crystal; case; method; remark; result
α-cristobalite SiO2(101) with 4.9 single silanols per nm²; "band of the O-H stretch of weakly hydrogen-bonded OH bonded to Si (the lower in wavenumber of 2 such; 2 modes per cell) at the reacting site before the step O-H* + SiMe3(OMe) → O-SiMe2(OMe)* + CH4, 1.6 nm² cell"; GGA-PBEsol; -; mean internuclear distance r of the bonds taking part in the stretch 0.985 Å
bare amorphous InGaZnO4; band of the Ga-C stretch of CH3 bonded to Ga (one mode per cell) at the reacting site after the step AlMe2* → AlMe* + Me* (earlier: AlMe3 monomer dissociates at its bond to Me), 1.2 nm² cell; r2SCAN+rVV10; "one small patch, and a learned potential made the glass; the product may have lower forms"; "mean internuclear distance r of the bonds taking part in the stretch 1.934 Å; Cartesian IFC between the bonded atoms in the bond direction 13.0 eV/Å²"
β-Si3N4(0001) surface terminated with 6.0 NH2 and 6.0 NH per nm²; band of the antisymmetric N-H stretch of NH2 bonded to Hf (2 modes per cell) at the reacting site after the step N-Hf(NH2)(NMe2)2* + NH3 → N-Hf(NH2)2(NMe2)* + HNMe2 (earlier: Hf(NMe2)4 binds at N-H and loses NMe2 as HNMe2, then NH3 replaces the grafted group's NMe2 with NH2, releasing HNMe2), cell area 1.5 nm²; r2SCAN+rVV10; the product may have lower forms; "mean internuclear distance r of the bonds taking part in the stretch 1.012 Å; Cartesian IFC between the bonded atoms in the bond direction 41.7 eV/Å²"
pristine Ru(0001); band of the antisymmetric Ru-N stretch of NH2 bonded to two Ru (2 modes per cell) at the reacting site after the step N2H4 → NH2* + NH2* (N2H4 dissociates at its N-N bond), cell area 1.0 nm²; r2SCAN+rVV10; the product may have lower forms; "mean internuclear distance r of the bonds taking part in the stretch 2.114 Å; Cartesian IFC between the bonded atoms in the bond direction 6.9 eV/Å²"
Si(111) slab with a single H atom adsorbed on every top-layer atom; "band of the antisymmetric Si-C stretch of CH3 bonded to Si (mixed with the rock of CH3 bonded to Si; 2 modes per cell) at the reacting site after the step Si-H* + SiMe3(NMe2) → Si-SiMe3* + HNMe2, cell area 1.2 nm²"; r2SCAN+rVV10; the product may have lower forms; "mean internuclear distance r of the bonds taking part in the stretch 1.872 Å; Cartesian IFC between the bonded atoms in the bond direction 14.1 eV/Å²; participation of the named motion in the band 50 %"
hydroxylated m-HfO2(-111) with 2.3 terminal and 2.3 bridging OH groups per nm²; "band of the antisymmetric Hf-O stretch of O bonded to three Hf (mixed with the skeletal bend at Hf bonded to seven O; antisymmetric Hf-O stretch of O bonded to two Hf; one mode per cell) at the reacting site before the step (O)2HfCl2* + H2O → (O)2HfCl(OH)* + HCl (earlier: HfCl4 binds at O-H and loses Cl as HCl, then the grafted group loses Cl as HCl to another O-H), cell area 1.3 nm²"; rev-vdW-DF2; -; mean internuclear distance r of the bonds taking part in the stretch 2.054 Å